DFT results

* baddeleyite-type hafnium oxide, V_O–Nb_Hf, charge +2, spin 1/2, on the O site with 3 Hf at a mean 2.08 Å, about C1 symmetry, nucleus: Hf with 7 O at 2.04 to 2.27 Å, 3.42 Å from the atom with the most spin: DD-PBE0 on HSE06 geometries site spin magnetisation (Voronoi-cell integration) 0.004 electrons
* 4H-silicon carbide, Re_Si, 4H polytype, charge +2, spin 1/2, on the quasi-cubic site of Si, about C1 symmetry, nucleus: Si with 4 C at 1.87 to 1.92 Å, 3.17 Å from the atom with the most spin: r²SCAN on HSE06 geometries site spin magnetisation (Voronoi-cell integration) 0.027 electrons